Simulation summary

reaction Rh(acac)(CO)2* + H* → Rh(CO)2* + Hacac* on Rh(111) precovered with 5.1 H per nm², 1.57 nm² cell, Hacac: acetylacetone (enol), acac: acetylacetonate; harmonic transition-state theory on rev-vdW-DF2 (remark: this method missed its lab check on clean surfaces' barriers; the barrier may be too low, as DFT didn't follow the whole path; DFT didn't follow the whole path; may be too fast, as any rise to the separated fragments isn't counted); log10 of the forward reaction rate per site in s⁻¹ at unit coverages and 200 °C: -1.9; log10 of the forward reaction rate per site in s⁻¹ at unit coverages and 300 °C: 0.7; log10 of the forward reaction rate per site in s⁻¹ at unit coverages and 400 °C: 2.6
elementary step Si2H6_ad → 2 SiH3_ad on Mo(110) with an O precoverage of 8.0 × 10¹⁴ atoms/cm², slab cell with a surface area of 1.12 nm²; harmonic transition-state theory on optB88-vdW//rev-vdW-DF2 (remark: the same calculation in rev-vdW-DF2 missed its lab check on clean surfaces' barriers; the layer rearranges into a higher form than its reference, and a lower one may exist; an adsorbate has partly split; an adsorbed state may be short-lived; it may split as it lands); base-10 logarithm of the forward reaction rate constant in s⁻¹ at 200 °C: 8.1; base-10 logarithm of the forward reaction rate constant in s⁻¹ at 300 °C: 9.0; base-10 logarithm of the forward reaction rate constant in s⁻¹ at 400 °C: 9.6
formation of COOH* and H* from HCOOH* on the Ru(0001) slab with EtCp preadsorbed at a surface density of 1.9 nm⁻², slab cell with a surface area of 1.59 nm²; harmonic transition-state theory on optB88-vdW//rev-vdW-DF2 (remark: the same calculation in rev-vdW-DF2 missed its lab check on clean surfaces' barriers); base-10 logarithm of the forward reaction rate constant in s⁻¹ at 200 °C: 8.9; base-10 logarithm of the forward reaction rate constant in s⁻¹ at 300 °C: 9.6; base-10 logarithm of the forward reaction rate constant in s⁻¹ at 400 °C: 10.0; log10 of the reverse reaction rate per site in s⁻¹ at unit coverages and 300 °C: 3.1
the reaction Al(acac)(CH3)* → Al(acac)* + CH3* on Al/Rh-terminated RhAl(110), acac: acetylacetonate; harmonic transition-state theory on optB88-vdW//rev-vdW-DF2 (remark: the same calculation in rev-vdW-DF2 missed its lab check on barriers); base-10 logarithm of the forward reaction rate constant in s⁻¹ at 200 °C: 3.0; base-10 logarithm of the forward reaction rate constant in s⁻¹ at 300 °C: 5.2; base-10 logarithm of the forward reaction rate constant in s⁻¹ at 400 °C: 6.7; log10 of the reverse reaction rate per site in s⁻¹ at unit coverages and 300 °C: 6.4
cyclo[C(CH2CH3)(SiCl)CHCHCHCH]* → cyclo[C(CH2CH3)(Si)CHCHCHCH]* + Cl* on Ni/Si-terminated NiSi(111); harmonic transition-state theory on optB88-vdW//rev-vdW-DF2 (remark: the same calculation in rev-vdW-DF2 missed its lab check on barriers; the surface itself rearranges; the barrier may be too low, as DFT didn't follow the whole path); base-10 logarithm of the forward reaction rate constant in s⁻¹ at 200 °C: 6.5; base-10 logarithm of the forward reaction rate constant in s⁻¹ at 300 °C: 7.5; base-10 logarithm of the forward reaction rate constant in s⁻¹ at 400 °C: 8.3; log10 of the reverse reaction rate per site in s⁻¹ at unit coverages and 300 °C: 3.7
dissociation of adsorbed BH into adsorbed B and H on Ir(111); harmonic transition-state theory on RPBE//rev-vdW-DF2; base-10 logarithm of the forward reaction rate constant in s⁻¹ at 200 °C: 8.1; base-10 logarithm of the forward reaction rate constant in s⁻¹ at 300 °C: 8.9; base-10 logarithm of the forward reaction rate constant in s⁻¹ at 400 °C: 9.5; log10 of the reverse reaction rate per site in s⁻¹ at unit coverages and 300 °C: 11.7
H abstraction from adsorbed cyclo[CH(SiH2)CHCHCHCH] giving adsorbed cyclo[CH(SiH)CHCHCHCH] and adsorbed H on Ru/Si-terminated CsCl-type RuSi(110); harmonic transition-state theory on rev-vdW-DF2 (remark: this method missed its lab check on barriers); base-10 logarithm of the forward reaction rate constant in s⁻¹ at 200 °C: 8.8; base-10 logarithm of the forward reaction rate constant in s⁻¹ at 300 °C: 9.7; base-10 logarithm of the forward reaction rate constant in s⁻¹ at 400 °C: 10.3; log10 of the reverse reaction rate per site in s⁻¹ at unit coverages and 300 °C: 10.4
conversion of Al(N(CH3)2)3* and NiCl2* into Al(N(CH3)2)3Cl* and NiCl* on aluminum/nickel-terminated NiAl(110); harmonic transition-state theory on rev-vdW-DF2 (remark: this method missed its lab check on barriers; only an estimate, as no saddle converged); log10 of the forward reaction rate per site in s⁻¹ at unit coverages and 200 °C: 0.9; log10 of the forward reaction rate per site in s⁻¹ at unit coverages and 300 °C: 2.7; log10 of the forward reaction rate per site in s⁻¹ at unit coverages and 400 °C: 4.0; log10 of the reverse reaction rate per site in s⁻¹ at unit coverages and 300 °C: 7.2
dissociation of SiCl2N(C(CH3)(NCH(CH3)2))(CH(CH3)2)* into iPr-amd* and SiCl2* on Si-terminated CoSi2(111), iPr-amd: N,N'-diisopropylacetamidinate; harmonic transition-state theory on r2SCAN+rVV10//rev-vdW-DF2 (remark: the same calculation in rev-vdW-DF2 missed its lab check on barriers); base-10 logarithm of the forward reaction rate constant in s⁻¹ at 200 °C: 2.8; base-10 logarithm of the forward reaction rate constant in s⁻¹ at 300 °C: 4.5; base-10 logarithm of the forward reaction rate constant in s⁻¹ at 400 °C: 5.7; log10 of the reverse reaction rate per site in s⁻¹ at unit coverages and 300 °C: 2.2
decomposition of the NiI adsorbate to Ni and I adatoms on nickel (111); harmonic transition-state theory on r2SCAN+rVV10//rev-vdW-DF2 (remark: the same calculation in rev-vdW-DF2 missed its lab check on barriers); base-10 logarithm of the forward reaction rate constant in s⁻¹ at 200 °C: 11.0; base-10 logarithm of the forward reaction rate constant in s⁻¹ at 300 °C: 11.2; base-10 logarithm of the forward reaction rate constant in s⁻¹ at 400 °C: 11.4; log10 of the reverse reaction rate per site in s⁻¹ at unit coverages and 300 °C: 11.5
splitting of surface-bound HI into adsorbed hydrogen and iodine atoms on Si-terminated tetragonal WSi2(112); harmonic transition-state theory on r2SCAN+rVV10//rev-vdW-DF2 (remark: the same calculation in rev-vdW-DF2 missed its lab check on barriers); base-10 logarithm of the forward reaction rate constant in s⁻¹ at 200 °C: 13.0; base-10 logarithm of the forward reaction rate constant in s⁻¹ at 300 °C: 12.9; base-10 logarithm of the forward reaction rate constant in s⁻¹ at 400 °C: 12.8; log10 of the reverse reaction rate per site in s⁻¹ at unit coverages and 300 °C: -4.3; base-10 logarithm of the reactive sticking coefficient at 300 °C: 0.0
elementary step Al(CH3)ClI* → AlClI* + CH3* on Al-terminated γ-phase TiAl(110); harmonic transition-state theory on RPBE//rev-vdW-DF2; base-10 logarithm of the forward reaction rate constant in s⁻¹ at 200 °C: 8.5; base-10 logarithm of the forward reaction rate constant in s⁻¹ at 300 °C: 9.1; base-10 logarithm of the forward reaction rate constant in s⁻¹ at 400 °C: 9.6; log10 of the reverse reaction rate per site in s⁻¹ at unit coverages and 300 °C: 9.7; base-10 logarithm of the reactive sticking coefficient at 300 °C: -0.6
I atom transfer from adsorbed MoOI3 to the Si-terminated Mo3Si(110) surface, leaving MoOI2*; harmonic transition-state theory on RPBE//rev-vdW-DF2; base-10 logarithm of the forward reaction rate constant in s⁻¹ at 200 °C: 13.0; base-10 logarithm of the forward reaction rate constant in s⁻¹ at 300 °C: 13.1; base-10 logarithm of the forward reaction rate constant in s⁻¹ at 400 °C: 13.1; log10 of the reverse reaction rate per site in s⁻¹ at unit coverages and 300 °C: 8.6
the reaction CH3NH* → CH2NH* + H* on Si-terminated PtSi(011) (axes b < a < c); harmonic transition-state theory on r2SCAN+rVV10//rev-vdW-DF2 (remark: the same calculation in rev-vdW-DF2 missed its lab check on barriers); base-10 logarithm of the forward reaction rate constant in s⁻¹ at 200 °C: 3.8; base-10 logarithm of the forward reaction rate constant in s⁻¹ at 300 °C: 5.1; base-10 logarithm of the forward reaction rate constant in s⁻¹ at 400 °C: 6.1; log10 of the reverse reaction rate per site in s⁻¹ at unit coverages and 300 °C: 4.8
dissociation of adsorbed CH3C(N)(O)N into adsorbed CH3C(O)N and N on Cu(111); harmonic transition-state theory on RPBE//rev-vdW-DF2; base-10 logarithm of the forward reaction rate constant in s⁻¹ at 200 °C: 12.7; base-10 logarithm of the forward reaction rate constant in s⁻¹ at 300 °C: 12.7; base-10 logarithm of the forward reaction rate constant in s⁻¹ at 400 °C: 12.8; log10 of the reverse reaction rate per site in s⁻¹ at unit coverages and 300 °C: -0.5
H atom transfer from adsorbed SiH3I to the Si-terminated TaSi2(10-12) surface, leaving SiH2I*; harmonic transition-state theory on optB88-vdW//rev-vdW-DF2 (remark: the same calculation in rev-vdW-DF2 missed its lab check on barriers; it probably has a faster way to split; the saddle is mainly another motion than the bond's breaking); base-10 logarithm of the forward reaction rate constant in s⁻¹ at 200 °C: 11.6; base-10 logarithm of the forward reaction rate constant in s⁻¹ at 300 °C: 11.6; base-10 logarithm of the forward reaction rate constant in s⁻¹ at 400 °C: 11.7; log10 of the reverse reaction rate per site in s⁻¹ at unit coverages and 300 °C: 4.4; base-10 logarithm of the reactive sticking coefficient at 300 °C: -0.5
decomposition of chemisorbed or physisorbed SiF2CH3 to surface-bound SiFCH3 and F on Co/Si-terminated CoSi(100); harmonic transition-state theory on optB88-vdW//rev-vdW-DF2 (remark: the same calculation in rev-vdW-DF2 missed its lab check on barriers; no saddle was found on the path); base-10 logarithm of the forward reaction rate constant in s⁻¹ at 200 °C: 8.3; base-10 logarithm of the forward reaction rate constant in s⁻¹ at 300 °C: 9.4; base-10 logarithm of the forward reaction rate constant in s⁻¹ at 400 °C: 10.1
reaction MoF6* + Si* → MoF5* + SiF* on Si-terminated hexagonal MoSi2(10-11); harmonic transition-state theory on rev-vdW-DF2 (remark: this method missed its lab check on barriers; the surface itself rearranges; a lower path, on which other bonds change too, may exist; only an estimate, as no saddle converged; further bonds break past the saddle); log10 of the forward reaction rate per site in s⁻¹ at unit coverages and 200 °C: -0.1; log10 of the forward reaction rate per site in s⁻¹ at unit coverages and 300 °C: 2.2; log10 of the forward reaction rate per site in s⁻¹ at unit coverages and 400 °C: 3.8; log10 of the reverse reaction rate per site in s⁻¹ at unit coverages and 300 °C: -5.3
surface reaction SiBrCl3(ads) → SiBrCl2(ads) + Cl(ads) on C49-TiSi2(021) with Si termination (lattice parameters a < c < b); harmonic transition-state theory on rev-vdW-DF2 (remark: this method missed its lab check on barriers); base-10 logarithm of the forward reaction rate constant in s⁻¹ at 200 °C: 6.5; base-10 logarithm of the forward reaction rate constant in s⁻¹ at 300 °C: 7.6; base-10 logarithm of the forward reaction rate constant in s⁻¹ at 400 °C: 8.3; log10 of the reverse reaction rate per site in s⁻¹ at unit coverages and 300 °C: -3.1; base-10 logarithm of the reactive sticking coefficient at 300 °C: -6.0
Ti(HBr)(NH2)Br3* → Ti(NH2)Br3* + HBr* on N/Ti-terminated TiN(100); harmonic transition-state theory on RPBE//rev-vdW-DF2 (remark: a bond is so stretched that an adsorbate may be little more than its pieces; freeing the products takes more than this barrier; only an estimate, as no saddle converged; a reactant or product has no intact minimum); base-10 logarithm of the forward reaction rate constant in s⁻¹ at 200 °C: 13.0; base-10 logarithm of the forward reaction rate constant in s⁻¹ at 300 °C: 12.9; base-10 logarithm of the forward reaction rate constant in s⁻¹ at 400 °C: 12.8
dissociation of adsorbed WOF4 into adsorbed WF4 and O on W(110); harmonic transition-state theory on rev-vdW-DF2 (remark: this method missed its lab check on barriers); base-10 logarithm of the forward reaction rate constant in s⁻¹ at 200 °C: 11.0; base-10 logarithm of the forward reaction rate constant in s⁻¹ at 300 °C: 11.2; base-10 logarithm of the forward reaction rate constant in s⁻¹ at 400 °C: 11.4; log10 of the reverse reaction rate per site in s⁻¹ at unit coverages and 300 °C: 2.6; base-10 logarithm of the reactive sticking coefficient at 300 °C: 0.0
dissociation of adsorbed CH3N(CH3)CHCN(CH3)CH3 into adsorbed CH3N(CH2)CHCN(CH3)CH3 and H on Co(0001); harmonic transition-state theory on r2SCAN+rVV10//rev-vdW-DF2 (remark: the same calculation in rev-vdW-DF2 missed its lab check on barriers); base-10 logarithm of the forward reaction rate constant in s⁻¹ at 200 °C: 4.1; base-10 logarithm of the forward reaction rate constant in s⁻¹ at 300 °C: 5.7; base-10 logarithm of the forward reaction rate constant in s⁻¹ at 400 °C: 6.8; log10 of the reverse reaction rate per site in s⁻¹ at unit coverages and 300 °C: 3.3
the reaction Al(acac)(CH3)* → Al(acac)* + CH3* on Al/Sc-terminated Al3Sc(111), acac: acetylacetonate; harmonic transition-state theory on rev-vdW-DF2 (remark: this method missed its lab check on barriers); base-10 logarithm of the forward reaction rate constant in s⁻¹ at 200 °C: 1.6; base-10 logarithm of the forward reaction rate constant in s⁻¹ at 300 °C: 3.7; base-10 logarithm of the forward reaction rate constant in s⁻¹ at 400 °C: 5.1; log10 of the reverse reaction rate per site in s⁻¹ at unit coverages and 300 °C: 7.6